Relaxed structures from a DFT study of these cases:
- a 2-atom Au cluster on α-cristobalite SiO2(101) with 2.4 OSiMe3 and 2.4 OH per nm²
- a single Au adatom on α-cristobalite SiO2(101) with 2.4 OSiMe3 and 2.4 OH per nm²
- a 3-atom Au cluster on α-cristobalite SiO2(101) with 2.4 OSiMe3 and 2.4 OH per nm²
- a 4-atom Au cluster on α-cristobalite SiO2(101) with 2.4 OSiMe3 and 2.4 OH per nm²
- a 5-atom Au cluster on α-cristobalite SiO2(101) with 2.4 OSiMe3 and 2.4 OH per nm²
- a 6-atom Au cluster on α-cristobalite SiO2(101) with 2.4 OSiMe3 and 2.4 OH per nm²

They can include metastable forms and reference structures, such as a clean host or a free molecule. Learned potentials proposed many of the starting structures, and made any amorphous part.

A slab (Au6C12H48O64Si36), relaxed in r2SCAN+rVV10 with the first 40 atoms held:
166
Lattice="12.8567 0 0 -2.0524 12.6918 0 0 0 30.6" pbc="T T F"
H 7.08 2.814 2
H 3.353 5.987 2
H -0.375 9.16 2
H 8.755 12.333 2
H 1.73 0.184 2.474
H 10.859 3.357 2.474
H 7.132 6.53 2.474
H 3.405 9.703 2.474
O 5.86 1.102 3.332
O 2.133 4.275 3.332
O 11.262 7.448 3.332
O 7.535 10.621 3.332
Si 6.589 2.542 3.355
Si 2.862 5.715 3.355
Si -0.866 8.888 3.355
Si 8.264 12.061 3.355
Si 2.254 0.294 3.843
O 9.266 0.518 3.774
Si 11.383 3.467 3.843
O 5.539 3.691 3.774
Si 7.656 6.64 3.843
O 1.812 6.864 3.774
Si 3.929 9.813 3.843
O 10.942 10.037 3.774
O 0 2.816 3.898
O 9.129 5.989 3.898
O 5.402 9.162 3.898
O 1.675 12.335 3.898
Si 5.232 0.017 4.345
O 2.383 1.84 4.29
Si 1.505 3.19 4.345
O 11.512 5.013 4.29
Si 10.634 6.363 4.345
O 7.785 8.186 4.29
Si 6.907 9.536 4.345
O 4.058 11.358 4.29
O 7.806 2.577 4.414
O 4.078 5.75 4.414
O 0.351 8.923 4.414
O 9.48 12.096 4.414
Si 9.104 1.726 4.828
Si 5.376 4.892 4.85
Si 1.647 8.065 4.84
O 10.413 2.67 4.867
O 6.681 5.845 4.865
O 2.955 9.015 4.868
Si 10.775 11.234 4.851
O -0.773 12.185 4.867
O 5.302 0.624 5.844
O 1.57 3.814 5.836
O 10.695 7.001 5.829
O 6.9 10.129 5.865
O 8.872 1.133 6.303
O 5.18 4.298 6.337
O 1.412 7.464 6.316
O 10.55 10.634 6.333
O 0.456 1.913 7.233
O 9.518 5.111 7.174
O 2.087 11.434 7.218
Si 4.805 0.216 7.325
Si 1.111 3.39 7.324
Si 10.21 6.569 7.306
O 5.782 8.274 7.339
Si 6.468 9.733 7.377
O 11.07 0.597 7.668
Si 9.589 1.218 7.738
O 3.574 6.906 7.729
O 3.715 1.286 7.827
O 7.335 3.764 7.795
Si 5.829 4.35 7.818
Si 2.082 7.511 7.78
O 9.116 7.623 7.843
O -0.155 10.105 7.759
Si -1.663 10.687 7.815
O -0.011 4.421 7.855
O 5.399 10.787 7.995
Si 1.347 10.42 8.236
Si 12.543 0.924 8.254
O 9.694 2.732 8.294
Si 8.847 4.109 8.254
O 11.451 6.564 8.335
Si 5.036 7.236 8.335
O 2.179 9.04 8.322
O -1.578 12.213 8.348
O 6.039 0.235 8.376
O 2.344 3.434 8.36
O 5.904 5.87 8.375
O 7.735 9.773 8.378
O 8.685 0.343 8.736
O 4.937 3.442 8.801
Si -0.136 5.699 8.842
O 1.187 6.628 8.779
O 10.314 9.782 8.815
Si 3.598 2.531 8.857
Si 8.981 8.865 8.875
Si 5.301 12.137 8.874
O 12.472 1.556 9.748
O 8.943 4.726 9.749
O 1.307 11.143 9.711
H 12.293 2.495 9.864
O 4.973 7.784 9.855
H 8.419 5.505 9.963
H 4.313 8.432 10.148
O 3.386 1.982 10.341
O -0.309 5.174 10.35
H 7.717 2.364 10.381
O 8.747 8.295 10.351
H 2.037 10.864 10.37
O 5.234 11.874 10.485
H -0.153 8.223 10.662
H 10.986 7.842 10.839
H 6.152 1.896 11.043
H 6.592 6.164 10.971
H 6.247 9.659 11.048
Au -0.401 11.432 11.047
H 8.022 12.044 11.028
H 10.148 1.14 11.067
C 7.223 1.937 11.255
C -0.901 7.779 11.328
H 3.683 4.868 11.381
C 9.772 0.258 11.585
H 0.878 3.317 11.596
Au 3.527 10.356 11.595
Si 7.877 0.248 11.659
H 5.14 3.989 11.837
Si -0.391 6.055 11.779
Si 7.982 8.073 11.809
Si 3.19 2.487 11.915
C 7.199 6.382 11.852
H 2.011 6.612 11.925
Au 10.102 12.018 11.904
H 7.931 5.585 12.002
C 6.718 9.418 12
H 0.906 1.623 12.113
H 7.38 2.627 12.088
C 4.081 4.118 12.07
H -0.932 8.408 12.223
C 1.369 2.604 12.261
H 10.274 5.069 12.354
H 7.202 10.318 12.386
H 10.141 0.248 12.624
C 1.27 6.174 12.599
H 3.678 0.198 12.732
H 6.516 6.345 12.706
H 5.933 9.128 12.704
C 11.255 5.114 12.832
C 3.948 1.215 13.035
H 11.609 4.087 12.961
H 1.653 5.224 12.968
Au 1.505 9.888 13.032
H 5.036 1.288 13.05
H 4.007 4.529 13.079
H 9.927 7.432 13.245
C 9.184 8.227 13.213
H 9.718 9.185 13.172
H 1.185 2.911 13.294
H 1.176 6.86 13.449
C 5.311 12.399 13.359
Au -1.1 10.748 13.488
H 4.236 12.237 13.453
H 5.816 11.49 13.684
H 11.141 5.553 13.826
H 7.64 0.507 14.055
H 3.593 1.351 14.06
H 8.626 8.202 14.154
Au 0.151 9.312 15.206

A slab (Au6C12H48O64Si36), relaxed in r2SCAN+rVV10 with the first 40 atoms held:
166
Lattice="12.8567 0 0 -2.0524 12.6918 0 0 0 30.6" pbc="T T F"
H 7.08 2.814 2
H 3.353 5.987 2
H -0.375 9.16 2
H 8.755 12.333 2
H 1.73 0.184 2.474
H 10.859 3.357 2.474
H 7.132 6.53 2.474
H 3.405 9.703 2.474
O 5.86 1.102 3.332
O 2.133 4.275 3.332
O 11.262 7.448 3.332
O 7.535 10.621 3.332
Si 6.589 2.542 3.355
Si 2.862 5.715 3.355
Si -0.866 8.888 3.355
Si 8.264 12.061 3.355
Si 2.254 0.294 3.843
O 9.266 0.518 3.774
Si 11.383 3.467 3.843
O 5.539 3.691 3.774
Si 7.656 6.64 3.843
O 1.812 6.864 3.774
Si 3.929 9.813 3.843
O 10.942 10.037 3.774
O 0 2.816 3.898
O 9.129 5.989 3.898
O 5.402 9.162 3.898
O 1.675 12.335 3.898
Si 5.232 0.017 4.345
O 2.383 1.84 4.29
Si 1.505 3.19 4.345
O 11.512 5.013 4.29
Si 10.634 6.363 4.345
O 7.785 8.186 4.29
Si 6.907 9.536 4.345
O 4.058 11.358 4.29
O 7.806 2.577 4.414
O 4.078 5.75 4.414
O 0.351 8.923 4.414
O 9.48 12.096 4.414
Si 9.102 1.723 4.835
Si 5.376 4.892 4.847
Si 1.648 8.069 4.836
O 10.412 2.668 4.867
O 6.682 5.844 4.865
O 2.957 9.015 4.865
Si 10.78 11.233 4.854
O -0.777 12.195 4.867
O 5.262 0.622 5.845
O 1.52 3.815 5.847
O 10.682 6.998 5.829
O 6.951 10.156 5.841
O 8.868 1.125 6.31
O 5.178 4.294 6.331
O 1.418 7.472 6.311
O 10.613 10.626 6.345
O 9.632 5.058 7.225
O 5.887 8.216 7.227
Si 4.841 0.182 7.346
O 0.504 1.894 7.278
Si 10.267 6.543 7.32
Si 6.514 9.701 7.328
O 2.139 11.394 7.262
Si 1.145 3.381 7.358
O 11.089 0.594 7.627
O 3.646 6.916 7.616
O 7.385 3.774 7.706
Si 2.151 7.504 7.745
Si 9.58 1.161 7.751
Si 5.872 4.326 7.79
Si -1.614 10.65 7.837
O 3.751 1.219 7.924
O 9.158 7.558 7.905
O -0.103 10.088 7.859
O 5.398 10.71 7.917
O 0.027 4.346 8.023
Si 12.552 0.878 8.223
Si 5.105 7.223 8.24
O 6.136 0.23 8.309
O 9.673 2.663 8.344
O 2.435 3.426 8.318
Si 8.875 4.067 8.259
O 11.557 6.585 8.284
O 2.224 9.003 8.346
O 7.771 9.742 8.335
Si 1.416 10.411 8.329
O 5.923 5.838 8.375
O -1.567 12.181 8.384
O 8.744 0.212 8.737
O 1.309 6.56 8.733
O 5.024 3.386 8.779
O 10.333 9.753 8.817
Si 5.326 12.038 8.842
Si 3.66 2.521 8.877
Si -0.065 5.726 8.875
Si 8.995 8.842 8.883
O 5.016 7.845 9.734
O 12.469 1.456 9.765
O 8.9 4.671 9.761
H 4.639 8.724 9.847
O 1.538 11.157 9.753
H 8.49 5.526 9.926
H 12.22 2.368 9.952
H -0.082 8.512 10.218
O 3.41 2.105 10.405
O -0.266 5.438 10.446
O 8.709 8.316 10.364
O 5.163 11.625 10.384
H 0.94 11.017 10.506
H 7.792 2.013 10.689
H 11.148 8.183 10.807
H 6.07 1.704 10.939
H 4.071 5.093 11.055
C -0.657 8.188 11.09
H 2.354 7.033 11.236
Au 0.587 0.022 11.332
H 9.9 0.029 11.429
C 7.059 1.602 11.39
H 1.081 3.814 11.483
H 5.44 4.094 11.545
H 6.351 9.765 11.459
H 7.117 5.914 11.639
Si -0.041 6.544 11.693
C 4.418 4.378 11.806
Si 5.414 12.516 11.776
Si 3.346 2.853 11.895
Si 8.171 8.131 11.925
H -0.525 8.948 11.87
H 8.817 5.699 12.1
C 1.76 6.762 12.113
H 5.712 8.24 12.064
C 6.523 8.961 12.174
H 7.093 2.226 12.287
C 1.566 3.233 12.269
C 7.93 6.315 12.254
C 7.213 12.443 12.276
H 1.015 2.293 12.398
H 2.217 5.894 12.584
H 7.536 11.465 12.633
H 9.705 9.887 12.735
Au 0.098 11.215 12.714
H 3.244 11.783 12.656
H 4.449 4.898 12.767
H 1.822 7.601 12.823
H 10.805 5.845 12.964
C 4.273 11.74 13.026
H 9.457 0.474 13.076
H 10.353 8.3 13.135
C 9.431 8.878 13.067
H 3.439 0.735 13.156
H 5.029 1.514 13.165
C 3.958 1.7 13.213
H 1.478 3.785 13.208
C 11.876 5.904 13.161
H 6.473 9.385 13.18
H 4.537 10.688 13.16
H 7.62 6.189 13.296
H -0.638 4.905 13.437
Au 10.625 12.115 13.756
H -0.832 6.562 14.021
H 4.299 12.227 14.003
H 9.023 8.97 14.078
H 3.733 2.127 14.195
Au 1.682 9.79 14.211
Au -0.571 10.479 15.282
Au 10.038 11.409 16.182

A slab (Au6C12H48O64Si36), relaxed in r2SCAN+rVV10 with the first 40 atoms held:
166
Lattice="12.8567 0 0 -2.0524 12.6918 0 0 0 30.6" pbc="T T F"
H 7.08 2.814 2
H 3.353 5.987 2
H -0.375 9.16 2
H 8.755 12.333 2
H 1.73 0.184 2.474
H 10.859 3.357 2.474
H 7.132 6.53 2.474
H 3.405 9.703 2.474
O 5.86 1.102 3.332
O 2.133 4.275 3.332
O 11.262 7.448 3.332
O 7.535 10.621 3.332
Si 6.589 2.542 3.355
Si 2.862 5.715 3.355
Si -0.866 8.888 3.355
Si 8.264 12.061 3.355
Si 2.254 0.294 3.843
O 9.266 0.518 3.774
Si 11.383 3.467 3.843
O 5.539 3.691 3.774
Si 7.656 6.64 3.843
O 1.812 6.864 3.774
Si 3.929 9.813 3.843
O 10.942 10.037 3.774
O 0 2.816 3.898
O 9.129 5.989 3.898
O 5.402 9.162 3.898
O 1.675 12.335 3.898
Si 5.232 0.017 4.345
O 2.383 1.84 4.29
Si 1.505 3.19 4.345
O 11.512 5.013 4.29
Si 10.634 6.363 4.345
O 7.785 8.186 4.29
Si 6.907 9.536 4.345
O 4.058 11.358 4.29
O 7.806 2.577 4.414
O 4.078 5.75 4.414
O 0.351 8.923 4.414
O 9.48 12.096 4.414
Si 9.1 1.718 4.842
Si 5.372 4.883 4.846
Si 1.651 8.072 4.822
Si 10.779 11.24 4.84
O 10.411 2.665 4.866
O 6.677 5.84 4.868
O 2.956 9.02 4.865
O -0.773 12.193 4.866
O 5.307 0.669 5.829
O 10.71 6.979 5.849
O 1.501 3.793 5.862
O 6.928 10.147 5.85
O 8.874 1.107 6.317
O 5.147 4.221 6.3
O 1.447 7.445 6.284
O 10.589 10.637 6.32
O 9.664 5.003 7.128
O 2.233 11.368 7.115
Si 4.907 0.155 7.305
O 0.496 1.852 7.283
Si 10.293 6.482 7.338
O 5.996 8.173 7.277
Si 1.146 3.327 7.374
Si 6.594 9.671 7.363
O 11.094 0.548 7.625
O 7.384 3.628 7.597
O 3.726 6.915 7.566
O -0.02 10.121 7.649
Si 5.883 4.209 7.74
Si 2.232 7.495 7.684
Si 9.596 1.137 7.758
Si -1.538 10.655 7.758
O 3.778 1.109 7.957
O 9.211 7.498 7.97
O 5.497 10.649 8.042
O 0.083 4.313 8.106
Si 8.853 4.039 8.153
Si 5.193 7.13 8.215
Si 1.486 10.393 8.168
O 6.178 0.161 8.3
Si 12.548 0.842 8.259
O 9.686 2.652 8.331
O 2.462 3.347 8.305
O 5.973 5.724 8.282
O 11.571 6.49 8.345
O 2.291 9.003 8.252
O 7.915 9.734 8.282
O -1.517 12.157 8.372
O 1.385 6.551 8.666
O 10.508 9.676 8.737
O 8.77 0.199 8.773
O 5.033 3.29 8.765
Si 3.664 2.436 8.884
Si 0.022 5.726 8.891
Si 9.126 8.838 8.869
Si 5.37 12.011 8.9
O 8.774 4.954 9.47
O 5.048 7.705 9.72
O 1.528 11.039 9.657
O 12.441 1.429 9.766
H 1.11 11.897 9.781
H 11.765 2.09 9.963
H 8.283 4.659 10.254
O 3.371 1.984 10.396
H 3.151 5.446 10.351
H 5.574 7.243 10.396
O 8.903 8.564 10.444
O 0.021 5.594 10.531
O 5.123 11.75 10.473
H 0.742 8.524 10.558
H 9.686 11.644 10.568
H 2.459 8.231 10.773
H -0.995 9.744 11.04
H -0.757 12.408 11.042
Au 6.819 1.622 11.062
H 0.822 3.309 11.146
H 8.025 11.374 11.074
C 1.478 8.087 11.228
C 2.841 5.447 11.399
C 9.067 11.254 11.379
Si 1.186 6.283 11.586
H 6.364 9.139 11.607
Au 11.078 4.424 11.663
H 11.534 8.147 11.718
H 4.623 8.8 11.682
Si 9.492 9.472 11.719
Si 2.577 1.672 11.823
Au 9.04 2.812 11.806
H 2.904 4.431 11.775
C 11.324 9.215 11.825
Au 6.508 4.042 11.862
H 3.58 6.046 11.946
H 2.608 10.728 11.897
H 0.705 11.831 11.878
C -0.066 12.599 11.868
C 1.037 2.716 12.036
Si 5.003 11.193 12.04
C 5.433 9.377 12.127
H 0.178 2.068 12.217
H 1.441 8.661 12.157
H 9.239 11.891 12.25
Au 8.802 5.424 12.541
Au 6.427 6.555 12.521
C 3.231 11.342 12.549
H 2.883 12.372 12.479
H 6.939 12.661 12.627
H -1.13 9.541 12.787
H -0.65 12.483 12.787
H 1.143 3.39 12.886
H 4.741 1.622 13.087
C 3.751 2.062 13.219
H 5.521 9.117 13.188
C 6.13 12.167 13.167
H 3.902 3.141 13.313
C 0.464 6.123 13.295
C 8.795 8.885 13.342
H -0.411 6.77 13.402
H 7.711 8.944 13.434
H 9.091 7.845 13.533
H 0.158 5.112 13.568
H 3.092 11.013 13.583
H 7.629 0.255 13.696
H 6.582 11.507 13.914
H 1.207 6.459 14.026
H 9.229 9.499 14.138
H 3.339 1.701 14.166

A slab (Au6C12H48O64Si36), relaxed in r2SCAN+rVV10 with the first 40 atoms held:
166
Lattice="12.8567 0 0 -2.0524 12.6918 0 0 0 30.6" pbc="T T F"
H 7.08 2.814 2
H 3.353 5.987 2
H -0.375 9.16 2
H 8.755 12.333 2
H 1.73 0.184 2.474
H 10.859 3.357 2.474
H 7.132 6.53 2.474
H 3.405 9.703 2.474
O 5.86 1.102 3.332
O 2.133 4.275 3.332
O 11.262 7.448 3.332
O 7.535 10.621 3.332
Si 6.589 2.542 3.355
Si 2.862 5.715 3.355
Si -0.866 8.888 3.355
Si 8.264 12.061 3.355
Si 2.254 0.294 3.843
O 9.266 0.518 3.774
Si 11.383 3.467 3.843
O 5.539 3.691 3.774
Si 7.656 6.64 3.843
O 1.812 6.864 3.774
Si 3.929 9.813 3.843
O 10.942 10.037 3.774
O 0 2.816 3.898
O 9.129 5.989 3.898
O 5.402 9.162 3.898
O 1.675 12.335 3.898
Si 5.232 0.017 4.345
O 2.383 1.84 4.29
Si 1.505 3.19 4.345
O 11.512 5.013 4.29
Si 10.634 6.363 4.345
O 7.785 8.186 4.29
Si 6.907 9.536 4.345
O 4.058 11.358 4.29
O 7.806 2.577 4.414
O 4.078 5.75 4.414
O 0.351 8.923 4.414
O 9.48 12.096 4.414
Si 9.11 1.72 4.848
Si 5.37 4.894 4.838
Si 1.646 8.067 4.832
Si 10.778 11.232 4.847
O 10.408 2.679 4.862
O 6.682 5.84 4.868
O 2.957 9.011 4.867
O -0.774 12.187 4.866
O 5.262 0.629 5.847
O 1.526 3.83 5.844
O 10.688 7.005 5.831
O 6.949 10.137 5.855
O 8.975 1.121 6.339
O 5.102 4.303 6.31
O 1.405 7.448 6.297
O 10.578 10.583 6.311
O 0.479 1.885 7.173
O 9.629 5.038 7.159
O 5.881 8.188 7.227
O 2.113 11.366 7.173
Si 4.807 0.15 7.326
Si 1.137 3.353 7.345
Si 10.254 6.523 7.306
Si 6.513 9.671 7.338
O 7.339 3.771 7.554
O 3.63 6.874 7.598
Si 5.831 4.303 7.744
Si 2.147 7.491 7.722
Si 9.603 1.19 7.831
O -0.107 10.017 7.769
Si -1.61 10.615 7.784
O 11.125 0.677 7.89
O 3.713 1.162 7.942
O 9.128 7.512 7.913
O 0.05 4.351 8.032
O 5.405 10.674 7.953
Si 8.791 4.097 8.177
Si 5.085 7.191 8.226
Si 1.397 10.38 8.247
O 6.081 0.172 8.322
Si 12.683 0.896 8.284
O 2.433 3.39 8.309
O 11.521 6.546 8.305
O 2.254 8.999 8.286
O -1.518 12.139 8.29
O 9.559 2.703 8.4
O 5.895 5.801 8.373
O 7.763 9.699 8.367
O 8.682 0.219 8.736
O 5.031 3.324 8.732
O 1.288 6.588 8.741
O 10.356 9.694 8.766
Si 3.649 2.483 8.87
Si -0.067 5.724 8.866
Si 9.015 8.806 8.89
Si 5.29 12.014 8.853
O 8.656 4.843 9.616
H 8.266 5.724 9.625
O 0.169 1.647 9.676
O 4.974 7.828 9.714
O 1.512 11.083 9.685
H 4.612 8.716 9.796
H -0.045 8.576 10.044
H 0.777 11.263 10.307
O 3.484 2.112 10.429
O 8.758 8.28 10.381
O 5.107 11.596 10.404
H 0.217 1.073 10.466
O -0.251 5.52 10.487
H 7.578 1.686 10.593
Au 8.294 11.468 10.66
H 3.995 5.183 10.779
H 11.23 8.324 10.767
H 5.86 1.925 10.874
C -0.559 8.332 10.976
H 2.461 7.06 11.118
H 1.065 3.703 11.246
C 6.772 1.551 11.336
Au 11.333 3.732 11.296
H 5.393 4.273 11.337
Au 10.795 1.151 11.644
C 4.366 4.552 11.589
Au 8.937 2.987 11.745
H 7.305 5.807 11.74
Si 0.055 6.731 11.666
H -0.363 9.154 11.675
H 6.459 9.78 11.732
H 2.249 12.339 11.725
Si 3.351 3.002 11.833
Au 10.584 11.888 11.797
Si 4.697 12.42 11.796
H 5.792 8.144 11.859
H 9.047 5.696 12.039
C 1.87 6.888 12.018
Si 8.262 8.083 11.961
C 1.539 3.273 12.129
H 2.932 10.744 12.122
H 6.958 2.161 12.246
C 6.573 8.81 12.225
H 1.074 2.302 12.33
C 8.139 6.25 12.293
C 3.015 11.815 12.319
Au 0.163 11.906 12.387
H 4.401 5.162 12.495
H 2.277 6.023 12.538
H 2 7.759 12.67
H 10.504 8.639 12.934
H 1.351 3.917 12.99
H 6.91 12.286 12.953
H 10.942 6.174 13.095
C 9.462 8.873 13.14
H 9.358 9.963 13.121
C -0.833 6.231 13.219
C 5.86 12.132 13.211
H 5.03 1.834 13.327
C 3.98 2.118 13.347
H 6.427 8.965 13.297
H 7.939 6.096 13.358
H 2.855 11.999 13.383
H 3.379 1.228 13.559
H -0.49 5.266 13.598
H 5.746 11.132 13.629
H 7.652 0.158 13.997
H -0.628 6.984 13.989
H 3.842 2.807 14.187
H 9.236 8.534 14.156

A slab (Au6C12H48O64Si36), relaxed in r2SCAN+rVV10 with the first 40 atoms held:
166
Lattice="12.8567 0 0 -2.0524 12.6918 0 0 0 30.6" pbc="T T F"
H 7.08 2.814 2
H 3.353 5.987 2
H -0.375 9.16 2
H 8.755 12.333 2
H 1.73 0.184 2.474
H 10.859 3.357 2.474
H 7.132 6.53 2.474
H 3.405 9.703 2.474
O 5.86 1.102 3.332
O 2.133 4.275 3.332
O 11.262 7.448 3.332
O 7.535 10.621 3.332
Si 6.589 2.542 3.355
Si 2.862 5.715 3.355
Si -0.866 8.888 3.355
Si 8.264 12.061 3.355
Si 2.254 0.294 3.843
O 9.266 0.518 3.774
Si 11.383 3.467 3.843
O 5.539 3.691 3.774
Si 7.656 6.64 3.843
O 1.812 6.864 3.774
Si 3.929 9.813 3.843
O 10.942 10.037 3.774
O 0 2.816 3.898
O 9.129 5.989 3.898
O 5.402 9.162 3.898
O 1.675 12.335 3.898
Si 5.232 0.017 4.345
O 2.383 1.84 4.29
Si 1.505 3.19 4.345
O 11.512 5.013 4.29
Si 10.634 6.363 4.345
O 7.785 8.186 4.29
Si 6.907 9.536 4.345
O 4.058 11.358 4.29
O 7.806 2.577 4.414
O 4.078 5.75 4.414
O 0.351 8.923 4.414
O 9.48 12.096 4.414
Si 9.099 1.715 4.846
Si 5.368 4.886 4.849
Si 1.653 8.073 4.829
Si 10.776 11.241 4.839
O 10.406 2.671 4.869
O 6.679 5.837 4.864
O 2.958 9.02 4.861
O -0.773 12.19 4.866
O 5.326 0.656 5.831
O 1.525 3.835 5.843
O 6.997 10.151 5.844
O 10.64 6.892 5.882
O 8.895 1.068 6.308
O 5.094 4.281 6.316
O 1.455 7.495 6.313
O 10.567 10.651 6.325
O 2.248 11.344 7.104
O 0.458 1.909 7.19
O 6.138 8.129 7.247
Si 4.927 0.131 7.304
Si 1.161 3.359 7.346
Si 6.651 9.654 7.341
Si 10.325 6.503 7.425
O 7.357 3.719 7.453
O 9.656 5.046 7.544
O 3.77 7.061 7.541
O -0.031 10.131 7.582
O 11.107 0.54 7.672
Si 5.857 4.258 7.744
Si 2.248 7.538 7.714
Si -1.522 10.712 7.742
Si 9.587 1.089 7.765
O 3.793 1.09 7.936
O 9.289 7.583 8.036
O 5.478 10.582 7.955
O 0.102 4.333 8.098
Si 12.584 0.891 8.208
Si 5.23 7.206 8.229
Si 1.449 10.421 8.166
O 6.185 0.107 8.311
O 9.615 2.595 8.339
O 2.468 3.314 8.284
Si 8.723 3.952 8.299
O 11.685 6.596 8.299
O 7.928 9.787 8.331
O -1.455 12.227 8.319
O 5.89 5.75 8.365
O 2.231 9.025 8.362
O 8.771 0.109 8.747
O 5.055 3.273 8.744
O 1.474 6.52 8.677
O 10.527 9.81 8.797
Si 3.687 2.421 8.86
Si 0.073 5.751 8.892
Si 9.178 8.935 8.896
Si 5.37 11.917 8.871
O 1.396 11.145 9.616
O 12.554 1.546 9.707
O 8.143 4.349 9.741
O 5.152 7.873 9.708
H 0.991 12.017 9.662
H 12.215 2.451 9.769
H 4.824 8.777 9.761
H 0.523 8.659 10.285
O 3.414 1.957 10.367
O 5.184 11.447 10.396
H 8.717 4.551 10.502
O -0.042 5.585 10.492
O 9.009 8.582 10.475
H 5.738 1.559 10.833
H 9.578 11.438 10.799
H 7.801 11.561 10.757
H 7.502 1.62 10.916
H 2.828 5.621 11.043
H -0.914 12.661 11.048
H 0.925 3.44 11.114
H 2.923 7.368 11.134
H -1.006 8.41 11.131
C 0.081 8.336 11.229
Au 9.832 6.469 11.278
C 6.598 1.298 11.447
C 8.655 11.255 11.36
C 2.487 6.489 11.612
H 2.445 11.155 11.581
Au 10.674 4.042 11.718
Si 0.62 6.606 11.664
Au 10.953 1.45 11.802
Si 2.646 1.784 11.831
Si 4.702 12.179 11.828
C 1.81 0.119 11.897
H 6.191 9.001 11.875
Si 8.64 9.456 11.874
H 0.456 11.975 11.943
C 1.403 3.141 12.045
H 0.399 9.052 11.993
H 8.684 11.86 12.28
H 6.556 1.897 12.361
H 7.152 7.62 12.397
C 3.204 11.211 12.36
H 1.884 4.023 12.469
C 7.052 8.71 12.477
H 2.914 6.415 12.616
H 3.536 10.188 12.568
H 0.612 2.826 12.732
H 1.194 0.083 12.802
H 10.918 9.711 12.826
H 4.451 2.878 13.125
Au 8.589 5.126 13.143
H 6.814 12.644 13.066
C 3.866 1.96 13.226
C 9.977 9.264 13.151
C 5.942 11.997 13.201
H 4.56 1.127 13.319
C -0.027 6.146 13.347
H 2.753 11.594 13.277
H 10.162 8.225 13.432
H 6.274 10.973 13.364
Au 9.254 2.47 13.462
H 11.769 6.378 13.452
H 6.854 8.942 13.524
H 0.105 5.09 13.582
H 0.522 6.726 14.096
H 9.651 9.795 14.052
H 5.443 12.332 14.117
H 3.3 2.03 14.161
Au 7.345 3.593 14.831
